Computed values

At the PBEsol at r2SCAN's lattice level, a phosphorus substitutional on silicon in zircon-type hafnium(IV) silicate (charge +1, D2d symmetry) shows a ⟨d(P–O)⟩ over 4 O neighbors of the defect P of 1.550 Å.